r2SCAN predicts that AuAg₂ (C2/m) has a minimum optical phonon frequency ω_min at the Γ point (imaginary modes negative) of 48.49 cm-1.